We ran BEEF-vdW on Al substituting for Ni (AlNi) in Ti2NiB2 (P4/mbm, No. 127) (1/8 substitution) and found that its mean density of states in a window of roughly ±0.4 eV centred on EF is 0.596 states/eV per atom. We ran r2SCAN on the (10-11) face of Au2AgSn4 (R-3m, No. 166) (t_film = 7.8 Å) and found that its mean density of states in a window of roughly ±0.2 eV centred on EF is 0.339 states/eV per atom. We ran SCAN+rVV10 on the (001) face of NaMoF6 (Fm-3m, No. 225) (t_film = 8.3 Å) and found that its ionization energy is 6.24 eV. When N substituting for O (5-fold site) in Sr2ScNbO6 (C2/m) (1 in 24) is calculated with HSEsol (remark: doubtful), the computed largest spacing between adjacent energy levels near the Fermi level is 1.923 eV. When HfSnS2Te2 (Imma, No. 74) is calculated with PBEsol, the unit cell dimension a is 7.638 Å, the b lattice parameter is 7.816 Å and the c-axis lattice parameter is 10.72 Å. When Ta2TiFe3As3 (Amm2, No. 38) is calculated with PET-OMat-S (machine-learned potential), the S-wave velocity of the polycrystalline material is 2.647 km s⁻¹ and the θD^el is 367.2 K. When the (11-20) face of Co4PdNi (P-6m2, No. 187) (t_film = 7.6 Å) is calculated with r2SCAN, the mean density of states in a window of roughly ±0.2 eV centred on EF is 0.736 states/eV per atom, the spin polarisation in the vicinity of the Fermi level is -57.99 % and the maximum local spin moment is 2.171 μ_B. We ran PBEsol on Ca2NbNi3As4 (C222) and found that its mean density of states in a window of roughly ±0.4 eV centred on EF is 0.491 states/eV per atom. We ran PBEsol on a neutral missing Zn atom (VZn) in Mg2HgZnTe4 (P3m1, No. 156) (32-site supercell, all Δμ = 0 relative to the elemental phases) (remark: doubtful) and found that its defect formation enthalpy ΔHf is 2.49 eV. We ran HSE06 on a neutral missing Al atom (VAl) (next to 9 Al, 1 Co and 4 Ru) in RuCo3CuAl3 (P4mm, No. 99) (32-site supercell, all Δμ = 0 relative to the elemental phases) (remark: doubtful: it includes the strain energy of another functional's geometry) and found that its defect formation enthalpy ΔHf is 2.93 eV. When the (110) face of Sc4AgZn (P4/mmm, No. 123) (t_film = 6.9 Å) is calculated with r2SCAN, the mean density of states in a window of roughly ±0.2 eV centred on EF is 1.294 states/eV per atom. When Pu4O4ICl3 (I4mm, No. 107) is calculated with r2SCAN, the magnetic moment per atom is 1.67 μB per atom. We ran HSE06 on Sr substituting for Y (SrY) (site 2 of 2) in YPS (Pnma, No. 62) (1/16 substitution) (remark: doubtful) and found that its net magnetic moment of the simulation cell (spin only) is 0.500 μ_B and its maximum local spin moment is 0.043 μ_B. When a thin (101)-oriented layer of FeAu4 (≈8-Å-thick layer, film plane {551} in the underlying cubic frame) is calculated with rMS-RPBEl, the mean density of states in a window of roughly ±0.2 eV centred on EF is 0.479 states/eV per atom, the spin polarisation in the vicinity of the Fermi level is -29.38 % and the maximum local spin moment is 3.160 μ_B. When a two-dimensional structure of Te2Se (R3m, No. 160) (2-layer-thick film) is calculated with LDA, the reciprocal of the direction-averaged inverse hole effective mass is 0.532 m₀. When ZnCdHgS3 (Cc) is calculated with PET-OMat-S (machine-learned potential), the S-wave velocity of the polycrystalline material is 1.959 km s⁻¹ and the θD^el is 226.2 K.